Simulation summary

trigonal Nb2TaKRb2O9 (P3m1, No. 156) by MACE-MPA-0 (machine-learned potential) -> alloy formation enthalpy from the P3m1 parent compounds Rb2KNb3O9 and Rb2KTa3O9 1.494 meV atom⁻¹
orthorhombic Cd3S2Te (Fdd2, No. 43) by PET-MAD-S 1.6 (machine-learned potential) -> ΔEf -0.72 eV/atom
corundum-type Ti2O3, Sn_Ti defect, substitution level 1/16 by PET-OMAD-S (machine-learned potential) -> energy of substitution 5.09 eV
monoclinic Se4TeO (C2, No. 5) by r2SCAN+rVV10 (remark: doubtful: the cell and its end members may not have kept one structure) -> alloy formation enthalpy from the C2 parent compounds Se2Te and Se2O 38.77 meV atom⁻¹
tetragonal Co3Fe(100) slab (I4/mmm, No. 139), 7.0 Å thick by PET-OMat-S (machine-learned potential) -> specific surface energy 2.59 J m⁻²
monoclinic ordered Bi2S0.5Te2.5 (Cm, No. 8) by r2SCANh -> calculated energy gap 1.04 eV
tetragonal Ti3ScAs2 (I4mm, No. 107), neutral As_Ti defect (5-fold site), 30-atom supercell, elemental reference states by PBEsol -> energy of formation 2.62 eV
GeBi2S4 (R-3m) by rVV10 -> average volume per atom 25.1 A^3/atom